formula & symmetry & system & functional & remark & result \\
\hline
Si5C4Ge & I-4, no. 82 & Sn_Si (4-fold site), 1/20 substitution & HSE06@PBE & - & computed largest gap near E_F 1.670 eV; computed E_gap (HOMO-LUMO) 1.670 eV \\
In3GaSeS3 & - & nanosheet & DFT (LDA) & doubtful & valence band maximum below the vacuum level 6.5 eV \\
CdZnS2 & P3m1 & (11-20) surface, 3.9 Å film & DFT (PBEsol) & - & mean NN distance 2.321 Å; geometric slab thickness excluding atomic radii 2.584 Å; separation of the closest pair of atoms 2.240 Å \\
Sn2CGe & Cm & - & RPBE & - & density of electronic states g(E) within roughly 0.4 eV on either side of the Fermi level 0.129 states/eV per atom \\